Simulation summary

Q: What does r²SCAN+rVV10//rev-vdW-DF2 give for the reaction Mo((CH3)3CN)2(N(CH3)2)(NH3)* → Mo((CH3)3CN)2(HN(CH3)2)(NH2)* on Mo/N-terminated β-Mo2N(001) (remark: this method puts whole depositions too far uphill; the program warned about an electronic state)?
A: The ΔE_rxn (species adsorbed separately) is -0.13 eV.

Q: What does optB88-vdW//r²SCAN+rVV10 give for the reaction CHO2* → CHO* + O* at a full inhibitor layer of HCOOH (bound by HCOOH → CHO2* + ½ H2; 7.6 per nm²) on pristine Ru(0001) (cell footprint 1.57 nm²) (remark: r2SCAN+rVV10 missed its lab check on layers' densities and losses; the products may lie far above their lowest places)?
A: The reaction energy with products adsorbed is 1.95 eV.

Q: What does RPBE//rev-vdW-DF2 give for the reaction cyclo[C(CH2)CHCHCHCHCH]* + O* → cyclo[C(CH)CHCHCHCHCH]* + OH* on Mo(110) (remark: not checked against measurements)?
A: The ΔE_rxn (species adsorbed separately) is 1.05 eV.

Task: estimate the r²SCAN+rVV10 result for the reaction MoO2Br2 → MoO2Br* + Br* (opening one of the surface's Si-Si bonds) on Si(100)-(2×1):H with one H per dimer atom (cell footprint 1.18 nm²) (remark: not checked against measurements).
Answer: energy of the adsorbed products relative to the separated reactants 0.15 eV

Q: What does optB88-vdW//rev-vdW-DF2 give for the elementary step CHCHCHCHCH* + * → CHCHCCHCH* + H* on θ-CuAl2(001) with Al termination (remark: not checked against measurements)?
A: The ΔE_rxn (species adsorbed separately) is 0.05 eV.

Task: estimate the rev-vdW-DF2 result for MoOI(ads) → MoI(ads) + O(ads) on Si-terminated tetragonal MoSi2(112) (remark: this method puts whole depositions too far uphill).
Answer: ΔE_rxn (species adsorbed separately) -0.02 eV

Task: estimate the optB88-vdW//rev-vdW-DF2 result for the dissociation of adsorbed H2 into 2 H adatoms on Rh(111) with CH2CHCH2 preadsorbed at 3.0 nm⁻² (1.01 nm² of surface per periodic cell) (remark: not checked against measurements; an adsorbed state may be short-lived; it may split as it lands).
Answer: ΔE_rxn (species adsorbed separately) -0.64 eV

Task: estimate the r²SCAN+rVV10 result for the reaction Mo(CO)6 → Mo(CO)5* + CO on amorphous SiO2 surface with a Si-CH3 density of 4.1 nm⁻² (cell footprint 1.45 nm²) (remark: not checked against measurements; may include the release of crowding strain; one patch of a glass that a learned potential made; the slab may have a lower form).
Answer: energy of the adsorbed products relative to the separated reactants 0.52 eV, overall energy change of reaction from isolated reactants to isolated products 0.71 eV and by-product desorption energy 0.19 eV

Q: What does optB88-vdW//rev-vdW-DF2 give for the reaction CHNC* → CH* + CN* on Ni-terminated δ-Ni2Si(100) (axes b < a < c) (remark: not checked against measurements)?
A: The ΔE_rxn (species adsorbed separately) is -0.57 eV.

Task: estimate the r²SCAN+rVV10 result for the etch step *TaCl4 + *Cl → TaCl5(g) (the Ta is an adatom, and takes Cl from the terrace) on Ta(110) with a terrace Cl coverage of 0.8 nm⁻² (simulation cell with a 1.23 nm² cross-section parallel to the surface) (remark: not checked against measurements; the initial surface has a lower form).
Answer: energy of reaction with the products at infinite separation 6.36 eV

Q: What does r²SCAN+rVV10//rev-vdW-DF2 give for SiClI3(ads) → SiClI2(ads) + I(ads) on Si-terminated NbSi2(10-12) (remark: not checked against measurements)?
A: The ΔE_rxn (species adsorbed separately) is -1.66 eV.

Task: estimate the rev-vdW-DF2//r²SCAN+rVV10 result for the reaction Ru(EtCp)* + H2 → RuH* + EtCpH on hydroxylated monoclinic ZrO2(-111), with 4.5 bridging OH per nm², carrying the product of O-H* + Ru(EtCp)2 → O-Ru(EtCp)* + EtCpH (cell footprint 1.33 nm²) (remark: not checked against measurements; the precursor's own reaction is doubtful).
Answer: energy of the adsorbed products relative to the separated reactants -0.18 eV, overall energy change of reaction from isolated reactants to isolated products 2.56 eV and by-product desorption energy 2.74 eV

Q: What does ωB97M-V//r²SCAN+rVV10 give for the reaction [C5H7O2]* + AlMe2(OiPr) → Me* + [C5H7O2]AlMe(OiPr)* (AlMe2(OiPr) = isopropoxodimethylaluminium) at a full inhibitor layer of acetylacetone (enol) (bound by Hacac + OH* → C5H7O2* + H2O; 3.6 per nm²) on amorphous Al2O3 with 7.2 OH per 100 Å² of surface (cell footprint 1.11 nm²) (remark: not checked against measurements; a product has no bond to the surface, and might desorb; one patch of a glass that a learned potential made; the slab has a lower form)?
A: The energy of the adsorbed products relative to the separated reactants is -2.36 eV.

Task: estimate the RPBE//r²SCAN+rVV10 result for the etch step *IrCl2 + *Cl → IrCl3(g) (the Ir is an adatom, and takes Cl from the terrace) on Ir(111) with a terrace Cl coverage of 1.0 nm⁻² (simulation cell with a 1.02 nm² cross-section parallel to the surface) (remark: not checked against measurements; the initial surface has a lower form).
Answer: reaction energy to the adsorbed product in its most stable configuration found -0.14 eV

Q: What does optB88-vdW//rev-vdW-DF2 give for the reaction SiClI* → SiCl* + I* on Si-terminated ZrSi2(021) (axes c < a < b) (remark: not checked against measurements)?
A: The ΔE_rxn (species adsorbed separately) is -0.94 eV.

Q: What does RPBE//rev-vdW-DF2 give for the reaction Ni(tmeda)Cl2* + BH2* → Ni(tmeda)Cl* + BH2Cl* on Ni(111) (tmeda: tetramethylethylenediamine) (remark: this method puts whole depositions too far uphill)?
A: The ΔE_rxn (species adsorbed separately) is -0.70 eV.

Task: estimate the rev-vdW-DF2//r²SCAN+rVV10 result for the reaction HfCl3* → HfCl2* + Cl* (further dissociation; following HfCl4 → HfCl3* + Cl*; the grafted Hf is bonded to three O of the surface) on bare anatase TiO2(101) (1.16 nm² cell) (remark: not checked against measurements).
Answer: E_rxn 0.09 eV and E_rxn to the product, at the best site located -0.13 eV

Q: What does ωB97M-V//r²SCAN+rVV10 give for the reaction O-H* + BuCN → O-(BuCN·H)* (BuCN = pentanenitrile) on amorphous HfO2 with 6.7 OH per 100 Å² of surface (cell footprint 1.19 nm²) (remark: not checked against measurements; one patch of a glass that a learned potential made)?
A: The energy of the adsorbed products relative to the separated reactants is -1.19 eV.

Q: What does r²SCAN on r²SCAN+rVV10 geometries give for the reaction Si-H + H2O → Si-OH + H2 of one molecule with one Si-H bond in H12Si108 model of a-Si:H with 10% H (at one 1.5 Å bond picked for a low product, with the attacked Si bonded to 1 H and 3 Si, and the leaving H to 1 Si) (remark: the same calculation in r2SCAN+rVV10 missed its lab check on reaction energies; a learned potential made the glass; some cells of the glass have a lower form)?
A: The reaction energy (relative to the gas-phase molecule and pristine glass, by-product in the gas phase, negative if exothermic) is -0.62 eV.

Task: estimate the rev-vdW-DF2//r²SCAN+rVV10 result for the reaction H* + H* → H2(g) (recombinative desorption) at two top atoms that surface each other across a trough (Ge-H and Sn-H) on H-terminated Ge(110) (cell cross-section 1.36 nm² parallel to the surface) (remark: not checked against measurements).
Answer: overall reaction energy, products separated 0.85 eV, energy change of reaction up to the adsorbed products 0.81 eV and product desorption energy 0.04 eV

Q: What does RPBE//rev-vdW-DF2 give for the CH3NCCH2* → CH3NC* + CH2* reaction on silicon-terminated MnP-type RhSi(011) (axes b < a < c) (remark: not checked against measurements)?
A: The ΔE_rxn (species adsorbed separately) is 0.92 eV.

Task: estimate the RPBE//rev-vdW-DF2 result for the dissociation of adsorbed C2 into 2 C adatoms on Co(0001) (remark: not checked against measurements).
Answer: ΔE_rxn (species adsorbed separately) 0.58 eV

Q: What does r²SCAN+rVV10 give for the reaction Mo(NtBu)2(NMe2)2 → Mo(NtBu)(NMe2)2* + NtBu* (Mo(NtBu)2(NMe2)2 = bis(tert-butylimido)bis(dimethylamido)molybdenum) at a full inhibitor layer of butanal (bound by butanal → C4H7O* + ½ H2; 4.0 per nm²), less one molecule per cell, on pristine W(110) (cell footprint 1.48 nm²) (remark: not checked against measurements; a product has no bond to the surface, and might desorb)?
A: The energy of the adsorbed products relative to the separated reactants is 0.05 eV.

Task: estimate the r²SCAN+rVV10//rev-vdW-DF2 result for SiI(CH3)3* → Si(CH3)3* + I* on Cu(111) (remark: not checked against measurements).
Answer: ΔE_rxn (species adsorbed separately) -0.95 eV